Simulation summary

With HSE, we obtain for ternary skutterudite Ge3Ir2Se3 (R-3) a calculated minimum direct band gap of 1.40 eV. With r²SCAN, we obtain for Li6CuH8 (Fm-3m) a volume per atom of 8.2 Å³/atom. With Boltzmann equation in PET-MAD, on a structure that the potential relaxed and DFT didn't, we obtain for Mg7Ge2Bi2 (P-4m2) (temperature: 300) a directionally averaged lattice contribution to the thermal conductivity at room temperature (MLFF + BTE) of 1.43 W/mK, a lattice thermal conductivity along the most conductive direction at room temperature from the Boltzmann transport equation with a machine-learned potential of 1.60 W/mK, a lattice thermal conductivity along the least conductive direction at room temperature (BTE, machine-learned potential) of 1.09 W/mK, a ratio of maximum to minimum directional lattice thermal conductivity at room temperature from the Boltzmann transport equation with a machine learning interatomic potential of 1.46, a mean lattice contribution to the thermal conductivity at room temperature with all elements monoisotopic (Boltzmann equation, machine-learnt potential) of 1.44 W/mK and a phonon ⟨Γ/ω⟩ at room temperature (MLIP, BTE) of 2.30 %. Calculations on rhombohedral Ba4CaSnNb2O12 (R-3m, No. 166) with r²SCAN yield an E_form of -3.06 eV atom⁻¹.